Q: What does BEEF-vdW give for Co7Nb2 (C2/m, monoclinic) (remark: doubtful: it includes the strain energy of another functional's geometry)?
A: The formation energy is -0.06 eV/atom.

Q: What does r2SCAN+rVV10 give for KY2MnO5 (Immm)?
A: The formation energy is -3.07 eV/atom.

Task: estimate the MACE-MPA-0 (machine-learned potential) result for Pd3Ca2 (P4/mbm, tetragonal).
Answer: formation energy -0.61 eV/atom

Task: estimate the DFT-r2SCAN result for FeMn3B4 (Pc, monoclinic) (remark: doubtful: it includes the strain energy of another functional's geometry).
Answer: formation energy -0.41 eV/atom

Q: What does DFT-HSE06 give for SrGaAlS4 (P4/nbm)?
A: The formation energy is -1.47 eV/atom.

Q: What does DFT-r2SCAN give for AlAg2Ba (P63/mmc, hexagonal)?
A: The formation energy is -0.26 eV/atom.

Q: What does DFT-r2SCAN give for Ta3Nb2VC6 (C2/m)?
A: The formation energy is -0.68 eV/atom.

Q: What does SevenNet-0 (machine-learned potential) give for Nd2Bi3SbO8I2 (I4mm)?
A: The formation energy is -1.95 eV/atom.

Q: What does PET-OMAD-S (machine-learned potential) give for VTiZrN3 (P3m1, trigonal)?
A: The formation energy is -1.65 eV/atom.

Task: estimate the PET-OMAD-S (machine-learned potential) result for Sc5Sb4S (I4/mmm, tetragonal).
Answer: formation energy -1.16 eV/atom

Q: What does rev-vdW-DF2 give for a sheet of Ga2Te5 (Cmc21) (1 layer)?
A: The formation energy is -0.12 eV/atom.

Q: What does DFT-HSE06 give for TiTa5C5Si (Cm, monoclinic)?
A: The formation energy is -0.63 eV/atom.

Q: What does DFT-r2SCAN give for Ti4VGe3 (I4/mcm)?
A: The formation energy is -0.70 eV/atom.

Task: estimate the PET-OMat-S (machine-learned potential) result for Ni4PtFe2 (Cm, monoclinic).
Answer: formation energy -0.08 eV/atom

Task: estimate the DFT-PBEsol result for Pt4W (I4/m, tetragonal).
Answer: formation energy -0.29 eV/atom

Q: What does r2SCAN-L give for PtSrBa (P3m1, trigonal) (remark: doubtful: it includes the strain energy of another functional's geometry)?
A: The formation energy is -0.71 eV/atom.